Calculated properties

Formula, Symmetry, Theory, Result
PdPt5Ag2, I4/mmm, r2SCAN meta-GGA, log moment slope with log volume 4.65; hydrostatic bulk modulus 200 GPa
magnesium sulfite, "R-3, No. 148", r2SCAN meta-GGA, "electrons per atom (filled shells, S 3p) 2.1; band centre from the valence band top (filled shells, S 3p) -5.36 eV; electrons per atom (filled shells, O 2p) 5.1; band centre from the valence band top (filled shells, O 2p) -3.81 eV"